formula & symmetry & case & method & remark & result \\
\hline
NaCl-type RhH (111) surface & - & another cut & r2SCAN & - & E_surf 1.3 J m⁻² \\
TiRe4OsN2 & R-3m & no spin & r2SCAN & - & formation energy -0.4 eV per atom \\
fourfold-coordinated vacancy adjacent to Sc in Y2O3 at Δμ(O) = −4 eV & - & - & VASP (PBEsol, Makov-Payne) & Fermi level 2 eV below the conduction edge & defect formation energy 1.29 eV \\
In2O3: In2O3 with 1 Ga, 1 O and 1 H added, and 1 In removed, in charge state +1, structure 5a73bb & - & - & our DFT code (PBEsol) & - & E − E_start -0.45 eV \\
Lu3Pd & Pnma & - & r2SCAN & - & formation energy -0.5 eV per atom \\
Al8Cu4La & I4/mmm & - & r2SCAN & - & magnetic moment per atom 0.0 μB/atom \\
GdNaCs4O4 & P21212 & - & r2SCAN & - & formation energy -1.8 eV per atom \\
PbAs2O6 & P63/mcm & - & r2SCAN & - & high-frequency dielectric constant ε_∞ (r2SCAN) 4.10 \\
marcasite FeS2 & - & - & HSE06 & - & computed E_g 2.2 eV \\
AlTi2Si3 & Amm2 & - & r2SCAN & - & volume 15 A^3/atom \\
InCu4Hf & P63mc & - & r2SCAN & - & formation energy -0.1 eV per atom \\
cubic perovskite SrSiO3 & - & - & r2SCAN & - & magnetic moment per atom 0.0 μB/atom \\